{"formula": "N diffusion along the coincidence interface of Ru(0001) with bcc Ta(110)", "case": "matched at 6:5 surface cells, rotated by 19.5°, Ta strained by 0.2% and -1.8%", "xc": "RPBE", "remark": "the same calculation in r2SCAN missed its lab check; an idealized interface; the defect probably lies lower away from the interface; a lower state lies just beyond the searched zone", "energy of the interstitial N above the most stable state of N there [eV]": 0.00}
{"formula": "N diffusion along the coincidence interface of Rh(111) with bcc Ta(110)", "case": "matched at 6:5 surface cells, rotated by 19.5°, Ta strained by -0.4% and -2.4%", "xc": "GGA-PBEsol", "remark": "the same calculation in r2SCAN missed its lab check; an idealized interface; the defect probably lies lower away from the interface; a lower state lies just beyond the searched zone", "energy of the interstitial N above the most stable state of N there [eV]": 0.00}